SnGeSb$_4$Te$_8$ (No. 166)
functional: optB88-vdW
elastic constant C13: 20.78 GPa
elastic constant C33: 37.07 GPa
elastic constant C44: 23.97 GPa
Poisson's ratio (Hill average): 0.236

(11-20) Sn$_2$SiGe$_3$ surface (No. 156), 4.2 Å film, hydrogen-capped
functional: GGA-PBEsol
electron affinity: 3.23 eV

L21 LaCu$_2$In, Pd on the Cu site, 1 in 16
functional: r2SCAN meta-GGA
density of states within about 0.4 eV of the Fermi level: 0.438 states/eV per atom

In (I4/mmm), (001) surface, 6.9 Å film
functional: GGA-PBE
work function: 4.06 eV
measured: In (I4/mmm): work function = 4.09 eV (polycrystal, photoelectric effect)

Ge3Si7 (Cm), P substituting for Si (site 6 of 7), 1 in 21
functional: AM05
remark: doubtful: it includes the strain energy of another functional's geometry
substitution energy: 0.30 eV

ZrTiO4 (Pmc21), Cl substituting for O (next to 1 Ti and 2 Zr), 1 in 16
functional: WC
net spin moment of the cell: 1 μB
largest spin moment on one atom: 0.273 μB

TiSnS$_4$ (No. 12), two-dimensional (2D) nanosheet, 1 layer
functional: PBE+D3(BJ)
energy of formation: -0.82 eV/atom

(110) bcc Mo surface, 4.4 Å film
functional: r2SCAN meta-GGA
remark: doubtful: it includes the strain energy of another functional's geometry
surface energy: 2.91 J/m2
measured: Mo (Im-3m): mean surface energy = 1.96 J/m² (at melting point)

(111) Cu surface (No. 225), 4.1 Å film
functional: PBEsol+D3(BJ)
computed band gap: 0.00 eV
measured: bulk Cu (Fm-3m): band gap = 0 eV (a metal, no gap)

CrFeRh2 (Pmmm), (110) surface, 4.2 Å film
functional: MACE-MPA-0 (machine-learned potential)
surface energy: 1.79 J/m2

CoPtSi$_2$ (No. 26)
functional: PET-OMat-S (machine-learned potential)
shear modulus (Hill average): 82.71 GPa
Young's modulus (Hill average): 215.6 GPa
Poisson's ratio (Hill average): 0.303
longitudinal speed of sound in a polycrystal: 5.530 km/s
transverse speed of sound in a polycrystal: 2.940 km/s
elastic Debye temperature: 411.2 K

(0001) Fe$_2$S$_3$ surface (No. 167), 11.7 Å film
functional: r2SCAN meta-GGA
remark: doubtful
work function: 5.14 eV

(100) GaSb surface (No. 119), 13.6 Å film
functional: DFT-LDA
density of states within about 0.2 eV of the Fermi level: 0.443 states/eV per atom

Cr3Si-type Nb$_3$Pt, Ti on the Nb site, 1 in 24
functional: GGA-PBEsol
substitution energy: -0.52 eV

SiGeN2O (P21), As substituting for O, 16.7% As
functional: GGA-PBEsol
computed widest gap near the Fermi level: 1.874 eV
computed gap between filled and empty levels: 0.784 eV

ordered InP$_{0.8}$Sb$_{0.2}$ (No. 8), neutral In interstitial, 30-atom cell, from the pure elements
functional: PBE+D3(BJ)
remark: doubtful: it includes the strain energy of another functional's geometry
defect formation energy: 2.07 eV

SrAlSi (No. 187), neutral Al-on-Si antisite, 24-atom cell, from the pure elements
functional: MS2
remark: doubtful: it includes the strain energy of another functional's geometry
defect formation energy: 0.28 eV

(010) ordered TaW$_{0.5}$Mo$_{1.5}$ surface (No. 38), 9.2 Å film
functional: GGA-PBE
mean distance to the nearest neighbour: 2.730 Å
distance between the film's outermost nuclei: 6.986 Å
shortest distance between two atoms: 2.696 Å

Li2S (Immm), under +3.6% of biaxial strain in the (110) plane
functional: PBE+D3(BJ)
computed widest gap near the Fermi level: 3.291 eV
computed gap between filled and empty levels: 3.291 eV

(11-20) B$_4$N$_2$PAs surface (No. 156), 7.4 Å film
functional: DFT-LDA
remark: doubtful: the cells may differ in a second way, such as a distortion that only some of them made, so their differences needn't come from the stated change
ionization energy: 4.74 eV

(10-10) hcp Pd surface (No. 194), 14.4 Å film
functional: GGA-PBE
density of states within about 0.2 eV of the Fermi level: 2.126 states/eV per atom

AlIn$_5$P$_5$As (No. 1)
functional: GGA-PBE
mean electron mass: 0.06 m_e

(10-11) Rb$_2$CO$_3$ surface (No. 193), 6.1 Å film
functional: GGA-PBE
surface energy: 0.19 J/m2

(010) ordered Ge$_{0.5}$Sn$_{0.5}$O$_2$ surface (No. 65), 9.8 Å film
functional: HSE06@PBE
computed band gap: 2.43 eV